Computed values

formula	space group	case	theory	remark	result
Ta2VO6	P42/mnm	O 1s core level, reference: IrO2, in space group 136	r²SCAN	-	EB referred to the valence-band maximum (VBM) 530.96 eV; core-level shift (CLS) 0.96 eV; ΔBE (initial-state contribution) -0.25 eV; screening contribution to ΔEB 1.22 eV
AlInZnTeSe3	P1	at 600 kelvin	r2SCAN+rVV10	-	heat-carrier mean free path (median) 42 nm; median velocity of the phonons responsible for heat conduction 2.0 km s⁻¹; median phonon lifetime (heat-carrying modes) 19 ps
CrMgO4	C2/m	-	r²SCAN	-	average LO phonon energy 67 meV
Ca2AsI	R-3m	-	r2SCAN+rVV10	-	energy above the convex hull 0.0 meV/atom; E_coh 3.89 eV per atom; volumetric mass density 3.85 g/cm3; ΔHf (incl. SOC) -1.645 eV per atom
GaGeAsSe	P3m1	-	r2SCAN+rVV10	-	volume 24 Å³/atom
MgCaP2O7	P-1	electrons	HSE06 + SOC	-	maximum power factor per unit relaxation time (PF/τ) at 300 K 2.9 ×10¹⁰ W/(m K² s); maximum power factor per unit relaxation time (PF/τ) at 600 K 8.1 ×10¹⁰ W/(m K² s); maximum power factor per unit relaxation time (PF/τ) at 900 K 14 ×10¹⁰ W/(m K² s)
Mo2Se3S	P3m1	electrons	r2SCAN + SOC	The undoped crystal's own electrons and holes change the coefficient by 10 μV/K or more up to 10¹⁹ per cm³ at 900 K, and the second set's often at heavier doping and lower temperature too. Those values hang on the gap, and on giving electrons and holes the same relaxation time. r2SCAN usually makes a gap too narrow. HSE06 gives these bands a gap of 1.19 eV	Seebeck coefficient at 300 K and a carrier concentration of 1e+18 cm⁻³ -558 μV K⁻¹; Seebeck coefficient at 300 K and a carrier concentration of 1e+19 cm⁻³ -361 μV K⁻¹; Seebeck coefficient at 300 K and a carrier concentration of 1e+20 cm⁻³ -176 μV K⁻¹; Seebeck coefficient at 300 K and a carrier concentration of 1e+21 cm⁻³ -71 μV K⁻¹
AlPt2Hf2Sb	I-42d	electrons	HSE06 + SOC	-	Seebeck coefficient at 900 K and a carrier concentration of 1e+18 cm⁻³ -686 μV K⁻¹; Seebeck coefficient at 900 K and a carrier concentration of 1e+19 cm⁻³ -498 μV K⁻¹; Seebeck coefficient at 900 K and a carrier concentration of 1e+20 cm⁻³ -305 μV K⁻¹; Seebeck coefficient at 900 K and a carrier concentration of 1e+21 cm⁻³ -136 μV K⁻¹
orthorhombic Ta3N5	-	-	r2SCAN + SOC	-	intrinsic conductivity normalised by the relaxation time τ at 900 K 0.00043 ×10¹⁸ per Ω m s
DySI	Pmmn	holes	r2SCAN + SOC	-	Seebeck coefficient at 600 K and a carrier concentration of 1e+18 cm⁻³ 667 μV K⁻¹; Seebeck coefficient at 600 K and a carrier concentration of 1e+19 cm⁻³ 469 μV K⁻¹; Seebeck coefficient at 600 K and a carrier concentration of 1e+20 cm⁻³ 276 μV K⁻¹; Seebeck coefficient at 600 K and a carrier concentration of 1e+21 cm⁻³ 104 μV K⁻¹
Rh2O3(II)-type Al2O3	-	electrons	r2SCAN + SOC	-	Seebeck coefficient at 900 K and a carrier concentration of 1e+18 cm⁻³ -513 μV K⁻¹; Seebeck coefficient at 900 K and a carrier concentration of 1e+19 cm⁻³ -317 μV K⁻¹; Seebeck coefficient at 900 K and a carrier concentration of 1e+20 cm⁻³ -139 μV K⁻¹
PdAgF6	P-1	at 300 kelvin	r²SCAN	-	median vg of heat-carrying phonons along the κ_max direction 1.8 km s⁻¹; median lifetime of heat-carrying phonons along the direction of highest thermal conductivity 4.2 ps
Nb2La5O12	C2/m	-	r2SCAN and HSE06	-	optical dielectric constant 4.55; lattice contribution to the static dielectric constant 15.9; optical refractive index 2.13; refractive index anisotropy (Δn) 0.405; below-gap reflectance 0.131; electronic polarisability 38.4 Å³ per formula unit
3R-MoTe2	R3m	electrons	r2SCAN + SOC	The undoped crystal's own electrons and holes change the coefficient by 10 μV/K or more up to 10¹⁹ per cm³ at 900 K, and the second set's often at heavier doping and lower temperature too. Those values hang on the gap, and on giving electrons and holes the same relaxation time. r2SCAN usually makes a gap too narrow. HSE06 gives these bands a gap of 1.18 eV	Seebeck coefficient at 600 K and a carrier concentration of 1e+18 cm⁻³ -722 μV K⁻¹; Seebeck coefficient at 600 K and a carrier concentration of 1e+19 cm⁻³ -526 μV K⁻¹; Seebeck coefficient at 600 K and a carrier concentration of 1e+20 cm⁻³ -330 μV K⁻¹; Seebeck coefficient at 600 K and a carrier concentration of 1e+21 cm⁻³ -148 μV K⁻¹
Ba6Te2Se3S	C2/m	at 600 kelvin	r2SCAN+rVV10	-	heat-carrier mean free path (median) 17 nm; median velocity of the phonons responsible for heat conduction 1.7 km s⁻¹; median phonon lifetime (heat-carrying modes) 8.2 ps
Na2Li3FeO4	Pnnm	at 300 K	r2SCAN+U	-	50% thermal conductivity accumulation frequency at 100 nm grain size 73 cm^-1; 90% thermal conductivity accumulation frequency at 100 nm grain size 209 cm^-1
Al4SrS7	Pmn2_1	-	r²SCAN	-	phonon free energy Fph(50 K) 49 meV/atom; phonon free energy Fph(100 K) 46 meV/atom; phonon free energy Fph(200 K) 31 meV/atom; phonon free energy Fph(298 K) 8 meV/atom; phonon free energy Fph(600 K) -102 meV/atom; phonon free energy Fph(1000 K) -305 meV/atom
hexagonal perovskite Ta4Ba5O15	-	Ta 4f7/2 core level	HSE	-	EB referred to the valence-band maximum (VBM) 22.57 eV
wakefieldite-(Nd) (VNdO4)	-	electrons	HSE	-	maximum power factor per unit relaxation time (PF/τ) at 300 K 4.2 ×10¹⁰ W/(m K² s); maximum power factor per unit relaxation time (PF/τ) at 600 K 11 ×10¹⁰ W/(m K² s); maximum power factor per unit relaxation time (PF/τ) at 900 K 20 ×10¹⁰ W/(m K² s)
B6C	R-3m	at 300 kelvin	r²SCAN	-	lattice thermal conductivity along the a axis 150 W/m-K; κ_lat (b axis) 150 W/m-K; κL along c 99 W/m-K
HgZnTe2	Cm	electrons	HSE06 + SOC	-	Seebeck coefficient at 300 K and a carrier concentration of 1e+18 cm⁻³ -159 μV K⁻¹; Seebeck coefficient at 300 K and a carrier concentration of 1e+19 cm⁻³ -49 μV K⁻¹
Al2BaSb2O7	R32	-	r²SCAN	-	mean force-constant self-term for Ba 73 N/m; mean force-constant self-term for Al 464 N/m; mean force-constant self-term for Sb 386 N/m; mean force-constant self-term for O 249 N/m
Mg6Ge2Si	Immm	-	HSE06 + SOC	-	undoped a-axis Seebeck coefficient at 300 K -193 μV K⁻¹; undoped a-axis Seebeck coefficient at 600 K -79 μV K⁻¹; undoped a-axis Seebeck coefficient at 900 K -48 μV K⁻¹; thermopower S (undoped, b direction, 300 K) -226 μV K⁻¹; thermopower S (undoped, b direction, 600 K) -79 μV K⁻¹; thermopower S (undoped, b direction, 900 K) -48 μV K⁻¹
MoNbFeO6	P4_2nm	-	r2SCAN+U	has imaginary modes	wavenumber of the most imaginary phonon mode -37 cm^-1; maximum phonon frequency 842 cm^-1